PBEsol predicts that gallium incorporated on the platinum sublattice in Mo₆PtAl [#200] (sublattice concentration 1/4) has a substitution energy of 0.22 eV. PBEsol gives Fe₆Co₃PdNi₂ [#65] a lattice constant a of 5.103 Å, a lattice constant b of 15.32 Å and a lattice constant c of 3.448 Å. r2SCAN+rVV10 gives Sr₃In [#225] a density of states within about 0.4 eV of the Fermi level of 0.648 states/eV per atom. PBE predicts that normal spinel Mg₂SnO₄ [#227] has a longitudinal speed of sound in a polycrystal of 6.974 km/s, a transverse speed of sound in a polycrystal of 3.769 km/s and an elastic Debye temperature of 552.5 K. Measurements on it find a longitudinal speed of sound of 6.83 km/s (spinel, polycrystal) and a transverse speed of sound of 3.91 km/s (spinel, polycrystal).